crystal  symmetry  functional  avg. Im ε<sub>inter</sub> for λ from 800 to 2500 nm
CaPd5B2  Immm  DFT (r2SCAN)  30
InHf<sub>3</sub>C<sub>2</sub>  P6<sub>3</sub>/mmc  DFT (r2SCAN)  23
GaRh<sub>5</sub>Sc<sub>2</sub>B<sub>2</sub>  P4/mbm  DFT (r2SCAN)  32
MnGe  P6/mmm  DFT (r2SCAN)  19
GaIrRh<sub>6</sub>  P4/mmm  DFT (r2SCAN)  95
Co<sub>2</sub>CaAsP  I4mm  DFT (r2SCAN)  20
PtFe<sub>2</sub>Cr  P4/mmm  DFT (r2SCAN)  23
PdSi  P4/nmm  DFT (r2SCAN)  19